Formula	Functional	Result	measured
R-3c In5Cl9(10-11) on I41/a HfGeO4(112)	r2SCAN+rVV10 with HSE06 band edges	barrier height for holes going from In₅Cl₉ to HfGeO₄ 1.45 eV; barrier height for electrons going from HfGeO₄ to In₅Cl₉ -1.11 eV	-
tetragonal Rb₂CaH₄(001)/cubic Si(100) interface	r2SCAN+rVV10 with HSE06 band edges	barrier height for holes going from Rb₂CaH₄ to Si -1.57 eV; barrier height for electrons going from Si to Rb₂CaH₄ 1.74 eV	-
R-3c InF3(01-12) on R-3m SnSb2Te4(0001)	r2SCAN+rVV10 with HSE06 band edges	barrier height for holes going from InF₃ to SnSb₂Te₄ -6.20 eV; barrier height for electrons going from SnSb₂Te₄ to InF₃ 0.0170 eV	-
monoclinic Li₃TaO₄(001)/cubic MgS(100) interface	r2SCAN+rVV10 with HSE06 band edges	barrier height for holes going from Li₃TaO₄ to MgS -2.36 eV; barrier height for electrons going from MgS to Li₃TaO₄ -0.0364 eV	-
cubic CuI(100)/monoclinic Ga₂O₃(100) interface	r2SCAN+rVV10 with HSE06 band edges	barrier height for holes going from CuI to Ga₂O₃ 3.35 eV; barrier height for electrons going from Ga₂O₃ to CuI 1.73 eV	the interface of Ga2O3 with CuI: valence band offset 0.25 eV (in size, XPS Kraut method), conduction band offset 1.25 eV (in size, XPS Kraut method)
Fm-3m BaS(100) on P21/c TaON(11-1)	r2SCAN+rVV10 with HSE06 band edges	barrier height for holes going from BaS to TaON 0.648 eV; barrier height for electrons going from TaON to BaS 0.636 eV	-
orthorhombic P₂O₅(100)/hexagonal CdSe(112̄0) interface	r2SCAN+rVV10 with HSE06 band edges	barrier height for holes going from P₂O₅ to CdSe -4.95 eV; barrier height for electrons going from CdSe to P₂O₅ 1.20 eV	-
orthorhombic Na₂PtO₂(001)/orthorhombic YBO₃(100) interface	r2SCAN+rVV10 with HSE06 band edges	barrier height for holes going from Na₂PtO₂ to YBO₃ 2.36 eV; barrier height for electrons going from YBO₃ to Na₂PtO₂ -1.57 eV	-
cubic BaTe(100)/cubic Y₂Ti₂O₇(100) interface	r2SCAN+rVV10 with HSE06 band edges	barrier height for holes going from BaTe to Y₂Ti₂O₇ 2.65 eV; barrier height for electrons going from Y₂Ti₂O₇ to BaTe 0.193 eV	-
cubic Cu₃NbSe₄(100)/sulvanite-type Cu₃VSe₄(100) interface	r2SCAN+rVV10 with HSE06 band edges	barrier height for holes going from Cu₃NbSe₄ to Cu₃VSe₄ -0.272 eV; barrier height for electrons going from Cu₃VSe₄ to Cu₃NbSe₄ 0.180 eV	-
cubic RbCaF₃(100)/tetragonal MnF₂(100) interface	r2SCAN+rVV10 with HSE06 band edges	barrier height for holes going from RbCaF₃ to MnF₂ -3.76 eV; barrier height for electrons going from MnF₂ to RbCaF₃ 0.139 eV	-
orthorhombic Sb₂Se₃(100)/rhombohedral BaTiO₃(112̄0) interface	r2SCAN+rVV10 with HSE06 band edges	barrier height for holes going from Sb₂Se₃ to BaTiO₃ 1.54 eV; barrier height for electrons going from BaTiO₃ to Sb₂Se₃ -0.787 eV	-